When MnFe3Co2Ni4 (Pmm2) is calculated with r2SCAN meta-GGA (remark: doubtful), the transverse wave speed cT in a polycrystalline solid is 2.692 km s⁻¹ and the θD from the mean sound velocity is 400.8 K. We ran MACE-MPA-0 (machine-learned potential) on SrAs₂SeS₃ (P1, no. 1) and found that its transverse wave speed cT in a polycrystalline solid is 1.698 km s⁻¹ and its θD from the mean sound velocity is 183.9 K. When CoPt5 (P-62m) is calculated with DFT (PBEsol), the transverse wave speed cT in a polycrystalline solid is 1.934 km s⁻¹ and the θD from the mean sound velocity is 266.2 K. When Pd₃Ni₂Fe₃ (Cmmm, no. 65) is calculated with EAM (force field), the transverse wave speed cT in a polycrystalline solid is 2.152 km s⁻¹ and the θD from the mean sound velocity is 308.4 K. When FeMo₄Nb₅ (P4/mmm, no. 123) is calculated with DFT (PBEsol), the transverse wave speed cT in a polycrystalline solid is 2.925 km s⁻¹ and the θD from the mean sound velocity is 389.3 K. When Ag2Ge4As5P (P1) is calculated with SevenNet-0 (machine-learned potential), the transverse wave speed cT in a polycrystalline solid is 1.431 km s⁻¹ and the θD from the mean sound velocity is 167.1 K. We ran DFT (PBEsol) on Lu₅LaN₆ (C2/m, no. 12) and found that its transverse wave speed cT in a polycrystalline solid is 3.399 km s⁻¹ and its θD from the mean sound velocity is 465.2 K. We ran MACE-MPA-0 (machine-learned potential) on Pb₃Co₂La₂GeSi₂ (C2, no. 5) and found that its transverse wave speed cT in a polycrystalline solid is 1.694 km s⁻¹ and its θD from the mean sound velocity is 200.8 K. We ran PET-OMAD-S (machine-learned potential) on Ag₄Zr₄Si₅Ge₃ (I4̄2m, no. 121) and found that its transverse wave speed cT in a polycrystalline solid is 3.103 km s⁻¹ and its θD from the mean sound velocity is 400.1 K. When Cu₃Ni₆Ru₅Co (P31m, no. 157) is calculated with PET-OMat-S (machine-learned potential), the transverse wave speed cT in a polycrystalline solid is 3.100 km s⁻¹ and the θD from the mean sound velocity is 448.7 K. When Fe₂VTaP₂ (Pmn2₁, no. 31) is calculated with PET-OMat-S (machine-learned potential), the transverse wave speed cT in a polycrystalline solid is 3.802 km s⁻¹ and the θD from the mean sound velocity is 548.3 K. When Pt₉TiZr₂ (P3̄m1, no. 164) is calculated with MACE-MPA-0 (machine-learned potential), the transverse wave speed cT in a polycrystalline solid is 2.417 km s⁻¹ and the θD from the mean sound velocity is 318.5 K. When NiCuPd₄Co₂Fe₈ (I4/mmm, no. 139) is calculated with MACE-MPA-0 (machine-learned potential), the transverse wave speed cT in a polycrystalline solid is 2.626 km s⁻¹ and the θD from the mean sound velocity is 374.4 K. We ran PET-MAD-S 1.6 (machine-learned potential) on ZnCd₄STeSe₃ (C2, no. 5) and found that its transverse wave speed cT in a polycrystalline solid is 1.789 km s⁻¹ and its θD from the mean sound velocity is 197.1 K. When Bi₄Sc₃ZrCd₄ (I4̄2m, no. 121) is calculated with MACE-MPA-0 (machine-learned potential), the transverse wave speed cT in a polycrystalline solid is 1.572 km s⁻¹ and the θD from the mean sound velocity is 176.4 K. When Fe₄ZrSiGe (Cmmm, no. 65) is calculated with MACE-MPA-0 (machine-learned potential), the transverse wave speed cT in a polycrystalline solid is 2.900 km s⁻¹ and the θD from the mean sound velocity is 409.6 K. When AlInAuCuTe₄ (I4̄, no. 82) is calculated with DFT (PBEsol), the transverse wave speed cT in a polycrystalline solid is 1.748 km s⁻¹ and the θD from the mean sound velocity is 189.0 K. When Na4Ag2ICl5 (C2/m) is calculated with DFT (PBEsol), the transverse wave speed cT in a polycrystalline solid is 1.799 km s⁻¹ and the θD from the mean sound velocity is 212.0 K. When Ir5CoAl4 (P4/mmm) is calculated with DFT (PBEsol), the transverse wave speed cT in a polycrystalline solid is 2.906 km s⁻¹ and the θD from the mean sound velocity is 408.6 K. We ran SevenNet-0 (machine-learned potential) on NbTaTi₄Cr₂N₈ (C2/m, no. 12) and found that its transverse wave speed cT in a polycrystalline solid is 3.427 km s⁻¹ and its θD from the mean sound velocity is 536.2 K. When AlIn₃P₂Sb₂ (Cmm2, no. 35) is calculated with MACE-MPA-0 (machine-learned potential), the transverse wave speed cT in a polycrystalline solid is 2.162 km s⁻¹ and the θD from the mean sound velocity is 233.7 K. We ran r2SCAN meta-GGA on SnZnCs₂Te₂Se₂ (C2, no. 5) and found that its transverse wave speed cT in a polycrystalline solid is 1.427 km s⁻¹ and its θD from the mean sound velocity is 143.0 K. We ran PET-MAD-S 1.6 (machine-learned potential) on IrRh5Al8 (P2/m) and found that its transverse wave speed cT in a polycrystalline solid is 3.087 km s⁻¹ and its θD from the mean sound velocity is 419.6 K. We ran SevenNet-0 (machine-learned potential) on La3UAs4 (Pm-3m) and found that its transverse wave speed cT in a polycrystalline solid is 2.027 km s⁻¹ and its θD from the mean sound velocity is 221.4 K.